First-principles data

Crystal & Space group & Theory & Enthalpy of formation [eV/atom] \\
\hline
Cu2BeO3 & P-4m2 & r2SCAN+U & -1.53 \\
cubic Fe8Rh7Ag & Pm-3m & r2SCAN & -0.13 \\
trigonal Mg2Ga2O5 & P-3m1 & r2SCAN & -2.43 \\
monoclinic Cu2SnPS4F & P2_1 & r2SCAN+rVV10 & -0.65 \\